Computed values

[DD-RSH-CAM] Al4Sb3As [P-43m], vanadium (V, which isn't a vacancy) on Al's site, an ordered alloy: nearest-neighbour V–As distance, charge state 0 = 2.53 angstrom, off-center displacement of V (charge state 0) = 0.09 angstrom, nearest-neighbour V–As distance, charge state -1 = 2.57 angstrom, off-center displacement of V (charge state -1) = 0.27 angstrom